Crystal & Symmetry & Case & Functional & Remark & Result \\
\hline
Pd$_{2}$Au$_{4}$In$_{3}$ & C2/c & - & PET-OMat-S (machine-learned potential) & - & E$_{f}$ -0.27 eV per atom \\
Ti3InS6 & P-3m1 & As substituting for S (site 1 of 3), 1 in 18 & r2SCAN+rVV10 & - & density of states N(E) averaged over approximately E$_{F}$ ± 0.4 eV 0.333 states/eV per atom \\
ZrHf$_{3}$TaCo & Imm2 & - & GGA-PBEsol & - & avg. distance from Ta to its 12 NNs 2.995 angstrom \\
Ca3YAl8 & P3m1 & Ti substituting for Ca (next to 12 Al and 4 Ca), 1 in 9 & HSE & - & density of states N(E) averaged over approximately E$_{F}$ ± 0.4 eV 0.443 states/eV per atom \\
La3NPSb & P21/m & (110) surface, 11.5 Å film & vdW-DF3-opt1 & doubtful: it includes the strain energy of another functional's geometry & specific surface energy 0.89 J/m² \\
CoNiSi$_{4}$ & Pmmn & (100)-oriented surface, film 7.5 angstroms in thickness & GGA-PBEsol & - & electron work function 5.06 eV \\
ZrTiSe$_{4}$ & P2/m & scandium on the zirconium site, 1 out of 4 & DFT-LDA & - & density of states N(E) averaged over approximately E$_{F}$ ± 0.4 eV 0.227 states/eV per atom \\
Ti$_{6}$Al$_{2}$O & Fm$\bar{3}$m & tungsten on the titanium site, 1 out of 24 & r²SCAN & doubtful & substitution energy E$_{sub}$ 1.02 eV \\